{"compound": "bixbyite In₂O₃", "system": "substitutional Ni impurity at the In site, charge 0, spin 1/2, on the In site with 6 O at a mean 2.18 Å, about Ci symmetry, nucleus: In with 6 O at 2.14 to 2.27 Å, 3.3 Å from the atom with the most spin, mean of 2 alike", "method": "r2SCAN on HSE06 geometries", "¹¹⁵In nuclear quadrupole coupling constant [MHz]": 157, "net unpaired spin inside the atomic Voronoi polyhedron [electrons]": 0.000}
{"compound": "InGaZnO4", "space_group": "P2/m", "system": "Al on Zn's site next to a vacancy of In, Ga and Zn ordered in rows, charge -1, spin 1/2, on the In site with 6 O at a mean 2.19 Å, about Cs symmetry, nucleus: In with 6 O at 2.15 to 2.22 Å, 3.83 Å from the atom with the most spin", "method": "HSE06", "¹¹⁵In nuclear quadrupole coupling constant [MHz]": 148, "EFG asymmetry parameter η": 0.75, "net unpaired spin inside the atomic Voronoi polyhedron [electrons]": 0.000}